diamond cubic silicon, Sb–C defect pair (Sb_Si–C_i), charge +2, spin 1/2, about Cs symmetry, nucleus: Si with 1 C at 1.77 Å and 2 Si at 2.29 Å, 1.77 Å from the atom with the most spin; r2SCAN on HSE06 geometries (remark: the isotropic part lacks core polarization); isotropic ²⁹Si hyperfine coupling a: 26.8 MHz; axial ²⁹Si hyperfine coupling b (A∥ = a + 2b): 0.49 MHz